crystal & symmetry & case & functional & remark & result \\
\hline
a-SiO$_{2}$ (4.1 OH/nm²) & - & reaction O-H* + RuCp2 → O-Ru(C5H5)* + CpH (RuCp2 = bis(cyclopentadienyl)ruthenium) at a full inhibitor layer of bis(dimethylamino)dimethylsilane (bound by SiMe2(NMe2)2 + H* → SiC4H12N* + C2H7N; 2.1 per nm²), 1.45 nm² supercell & r2SCAN+rVV10 & not checked against measurements; an unconfirmed saddle; one patch of a glass that a learned potential made; the slab has a lower form & TS energy relative to separated reactants 1.72 eV; barrier height measured from the adsorbed state 2.44 eV; ΔE$_{TS}$, inhibited minus uninhibited surface, each at its best site 1.13 eV \\
a 6-atom Co cluster on Ru(0001), with a quarter layer of O in hcp hollows (2×2) & - & unreacted with the surface & r2SCAN+rVV10 & this method missed its lab check; a much lower form may have been missed; a larger cell may hold a lower, longer shape; rests on an intact structure that is metastable against reacting with the surface; the slab's magnetism may be an artefact & energy of the heaped or upright form less the flat-lying form 0.25 eV \\
a-InGaZnO$_{4}$ model prepared by cooling at 3 K/ps & - & O atom (neighbours Ga at 2.01 Å (which has 5 O), In at 2.06 Å (5 O), Zn at 2.10 Å (4 O), In at 2.19 Å (6 O); 3.85 Å from the defect) at interstitial H (charge -1; as H on metal; nearest metals In at 1.8 Å, Ga at 2.1 Å, Ga at 2.6 Å, Ga at 2.8 Å and Ga at 2.8 Å) & DFT-r2SCAN & such values missed their lab check; a learned potential made the glass; usually not the lowest form at this charge; includes a lasting rearrangement of the glass & ¹⁷O quadrupole coupling C_Q (eQV_zz/h) 3.09 MHz; asymmetry parameter η of the electric field gradient tensor 0.50 \\
Cu at the Σ5 (310)[001] symmetric tilt grain boundary in bcc Mo & - & substituting for Mo, 3.19 solute atoms per nm² & LAK + Landauer transport & the same calculation in r2SCAN missed its lab check on pure metals' clean boundaries; the solute changed the boundary's structure; may not be converged & solute contribution to the specific grain boundary resistance 0.222 fΩ m²; specific resistance 0.926 fΩ m²; ⟨R⟩, average electron reflection probability 52.3 %; Landauer–Büttiker conductance per unit area 0.5648 ×10¹⁵ S/m² \\
a-HfO$_{2}$ (6.7 OH/nm²) & - & reaction [CHO2]* + HfCl4 → Cl* + [CHO2]HfCl3* at a full inhibitor layer of HCOOH (bound by HCOOH + OH* → CHO2* + H2O; 6.7 per nm²), less one molecule per cell,, 1.19 nm² supercell & optB88-vdW//r2SCAN+rVV10 & not checked against measurements; in the adsorbed product the ligand only bridges to the surface; one patch of a glass that a learned potential made; other bonds change too & reaction energy to the adsorbed products, relative to the separated reactants -1.27 eV \\
decomposition of chemisorbed or physisorbed SiClF$_{3}$ to surface-bound SiF$_{3}$ and Cl on Ni/Si-terminated NiSi(111) & - & - & RPBE//rev-vdW-DF2 & not checked against measurements & energy of reaction with all species adsorbed separately -1.14 eV \\
InAs & F$\bar{4}$3m, #216 & undissociated screw dislocation, 1/2⟨110⟩ dislocation, line along ⟨110⟩, most stable core structure found, dipole array with a core–core distance of 21 Å & DFT-r2SCAN & not checked against measurements & elastic energy prefactor Kb²/(4π) of the dislocation line 0.249 eV/Å; dislocation excess volume per unit length 2.8 Å³/Å \\